Trichloro(cyclopentadienyl)hafnium adsorbed on SiOCH, modeled as methylated amorphous SiO2 with 2.8 Si-CH3 and 1.4 OH per nm² (supercell area of 1.45 nm²) was studied in transition-state theory on rev-vdW-DF2//r²SCAN+rVV10 (remark: not checked against measurements; one patch of a glass that a learned potential made; the slab may have a lower form), where its lg(k_des/s⁻¹), molecular desorption, T = 150 °C equals 12.6.